Pd3Cu (space group P63/mmc) was studied in r²SCAN+rVV10, where its volume equals 14.0 Å³ per atom.